[r²SCAN+rVV10] ScIrCo4 (space group F-43m): density of states within about 0.2 eV of the Fermi level = 0.786 states/eV per atom, spin polarisation near the Fermi level = -61.81 %, largest spin moment on one atom = 1.908 μB
[PBEsol] PbPtO4 (space group P2/m): density of states within about 0.2 eV of the Fermi level = 0.053 states/eV per atom, shear modulus (Hill average) = 60.13 GPa, Young's modulus (Hill average) = 158.3 GPa, Poisson's ratio (Hill average) = 0.316, longitudinal speed of sound in a polycrystal = 4.617 km/s, transverse speed of sound in a polycrystal = 2.394 km/s
[optB88-vdW] Ba2AuIn3 (space group Cm), at 2 GPa: density of states within about 0.2 eV of the Fermi level = 0.711 states/eV per atom
[HISS] SiGe4C (space group P3m1): density of states within about 0.2 eV of the Fermi level = 0.036 states/eV per atom
[PBEsol] cubic antiperovskite Ca3AuN, under uniaxial strain of +2.4% in the [001] direction, other dimensions fixed: density of states within about 0.2 eV of the Fermi level = 0.516 states/eV per atom, energy relative to the unstrained cell = 4.391 meV/atom, uniaxial stress, positive in tension = 2.561 GPa
[r²SCAN] Sc2ZrZn (space group P4/mmm) (remark: doubtful: the average over energy may be far from the value at the Fermi level itself, and can even change the other way): density of states within about 0.2 eV of the Fermi level = 0.965 states/eV per atom
[HSE06] Cu3Au-type VIr3: density of states within about 0.2 eV of the Fermi level = 0.291 states/eV per atom, mean Fermi velocity = 8.026 10⁵ m/s
[TPSS] MoPt2Co (space group P4/mmm): density of states within about 0.2 eV of the Fermi level = 0.814 states/eV per atom, mean Fermi velocity = 3.784 10⁵ m/s, spin polarisation near the Fermi level = -45.67 %, largest spin moment on one atom = 1.992 μB